Computed values

[r²SCAN] tetragonal intermetallic V2CoAl in I4/mmm: absorptive part of the interband relative permittivity at 0.5 eV = 57, absorptive part of the interband relative permittivity at 0.75 eV = 49, absorptive part of the interband relative permittivity at 1 eV = 35, absorptive part of the interband relative permittivity at 1.25 eV = 28, absorptive part of the interband relative permittivity at 1.5 eV = 28, absorptive part of the interband relative permittivity at 2 eV = 31
[r²SCAN] trigonal francium lithium tin fluoride (FrLiSnF6) in P312: heat of formation = -2.95 eV/atom